Calculated properties

ScAlSiO5 [Pnma]
functional: DFT (r2SCAN)
energy of formation: -3.34 eV per atom